r2SCAN+rVV10 predicts that non-polar orthorhombic (Pbcn) Hf0.5Zr0.5O2 with Gd on 6.25% of the cation sites and F on 3.12% of the anion sites (stress-free, one quasi-random Hf15Zr15Gd2O62F2 cell) (remark: not checked against measurements) has an energy difference from the polar Pca2_1 phase, E − E(Pca2_1) of 94.7 meV per formula unit.

transition-state theory on r2SCAN+rVV10 gives the reaction [C6H5S]* + HfCp(NMe2)3 → NMe2* + [C6H5S]Hf(C5H5)(NMe2)2 (HfCp(NMe2)3 = (cyclopentadienyl)tris(dimethylamido)hafnium) at a full inhibitor layer of benzenethiol (bound by PhSH + OH* → C6H5S* + H2O; 4.2 per nm²), less one molecule per cell, on OH-terminated amorphous HfO2 (6.7 OH nm⁻²) (1.19 nm² supercell, gas pressure 10 Pa) (remark: not checked against measurements; from a constrained structure, not a true saddle; one patch of a glass that a learned potential made; with estimated vibrations) a log10 of net reaction events per site per second at 150 °C, disregarding competing reactions of -16.7, a log10 of net reaction events per site per second at 250 °C, disregarding competing reactions of -14.9 and a log10 of net reaction events per site per second at 350 °C, disregarding competing reactions of -13.7.

ωB97M-V//ωB97X-D3(BJ) gives the gas-phase dissociative electron attachment e⁻ + AsH2Ph → AsH2 + Ph⁻ (remark: not checked against measurements) a thermodynamic threshold energy at 0 K of 1.98 eV.

HSE gives the Zn_i defect in α-AlF3 (R-3c, #167) (remark: a lower state may be missing; the host's gap may be too narrow; this method missed its lab check) a (2+/+) CTL above the VBM of 6.46 eV, a (2+/+) CTL below the CBM of 4.07 eV, a (+/0) CTL above the VBM of 7.34 eV and a (+/0) CTL below the CBM of 3.20 eV.

transition-state theory on ωB97M-V//r2SCAN+rVV10 gives MoF6 adsorbed on amorphous WO3, OH coverage 4.1 nm⁻² (native WOx model) (1.46 nm² supercell, gas pressure 10 Pa) (remark: not checked against measurements; one patch of a glass that a learned potential made) a log10 of the fractional coverage of physisorbed or chemisorbed intact molecules in equilibrium with the gas at 250 °C, not counting reactions of -7.3.

HSE06 ΔSCF on r2SCAN+rVV10 geometries predicts that a surface Si atom (bonded to 3 O, and to O of the adsorbate; 1.5 Å below the adsorbate-free surface's top heavy atom) beside reacted MeSO3H (split into CH3O3S (on Si) and H (on O)) on dried amorphous SiO2, with strained, exposed Si and 1.4 free OH per nm² (coverage 0.69 per nm²) (remark: its lab check passed, but had no case like this; one small patch, and a learned potential made the glass; the surface is metastable, as it has a lower form; other products may be lower) has a Si 2p3/2 BE (vs. E_vac of the adsorbate-free surface, one-point calibration to experiment) of 109.42 eV and a Si 2p3/2 binding energy shift relative to the substrate peak of 0.57 eV.

LAK on r2SCAN geometries gives a Ga atom (neighbours O at 1.78, 1.79 and 1.94 Å; nearest metal Ga at 2.70 Å; 1.83 Å from the defect) with the most spin in its sphere at an O vacancy holding one H (charge 0; as H on metal; the missing O was bonded to 3 Ga; nearest metals Ga at 1.1 Å, Ga at 1.8 Å, Ga at 3.0 Å, Ga at 3.5 Å and Ga at 3.7 Å) in amorphous Ga2O3 (remark: a learned potential made the glass; this form is never the stable one in HSE06) a s-like net spin within the atom's PAW radius of 0.054 electrons, a p contribution to the atom's net spin in its projector augmented-wave (PAW) sphere of 0.084 electrons and a d spin density integrated over the atom's PAW sphere of 0.020 electrons.

r2SCAN+rVV10 predicts that the reaction C6H9* + H2O → hexyne + OH* at a full inhibitor layer of 3-hexyne (bound by hexyne → C6H9* + ½ H2; 3.4 per nm²) on clean W(110) surface (supercell area of 1.48 nm²) has a H–C separation at the saddle point for the bond that forms of 1.50 angstrom, an O–H separation at the saddle point for the bond that breaks of 1.19 angstrom, a C-W interatomic distance at the TS geometry (min. of 7 bonds broken in the reaction) of 2.10 angstrom, a longest of the 7 scissile C–W bond lengths in the TS geometry of 2.42 angstrom, a TS imaginary frequency (lower bound) of 1161 cm-1 and a ΔE_ZPE of the transition state with respect to the isolated reactants of 0.00 eV.